With PBEsol+DMFT, we obtain for a lead substitutional on tantalum ($\mathrm{Pb_{Ta}}$) in CoTa$_{2}$ in I4/mcm (dopant: Pb, 25%) a maximum long-time d-shell magnetic moment in the paramagnetic phase of 0.134 Bohr magnetons and a largest instantaneous d-electron local moment of 1.439 Bohr magnetons. With r2SCAN+SOC, we obtain for the (010) face of Rh$_{5}$RuY$_{6}$ in Cmmm (slab thickness = 7.2 Å) (remark: doubtful: it includes the strain energy of another functional's geometry) an E$_{surf}$ of 1.47 J m-2. Calculations on neutral interstitial platinum ($\mathrm{Pt_{i}}$) in Pt$_{3}$IrBa$_{2}$Ge$_{4}$ in P$\bar{4}$m2 (30-site supercell, all Δμ = 0 relative to the elemental phases) with DFT-PBEsol yield a formation enthalpy of 1.45 eV. Calculations on InY$_{4}$Se$_{2}$S in I4/mmm with DFT (LDA) yield a theoretical band gap of 0.00 eV.